[r²SCAN+rVV10] amorphous Al₂O₃ with 7.2×10¹⁴ OH/cm², bis(tert-butylimido)bis(dimethylamido)molybdenum adsorbed on a full inhibitor layer of acetic acid (bound by AcOH + OH* → C2H3O2* + H2O; 5.4 per nm²), less one molecule per cell,, 1.11 nm² supercell (remark: crowded by its periodic images; one patch of a glass that a learned potential made; the reference layer relaxed to a lower form; the slab has a lower form): shortest distance from the molecule's H to the surface's Al = 2.94 Å, height of the precursor's Mo relative to the undisturbed layer's topmost non-H atom = 1.0 Å, adsorbate net charge from Bader analysis = 0.02 e